Na2LiCo3O6 in C2/m, -1.5% biaxial strain parallel to (001) | PET-OMat-S (machine-learned potential) | energy difference ΔE with respect to the unstrained lattice 3.163 meV per atom | half-trace of the in-plane stress tensor (compression negative) -3.733 GPa
CuAu-ordered In0.5Ga0.5P in P-4m2 | DFT (LDA) | VRH shear modulus G 42.42 GPa | Hill-averaged Young's modulus 108.0 GPa | C11 143.4 GPa | C12 32.69 GPa | C13 60.25 GPa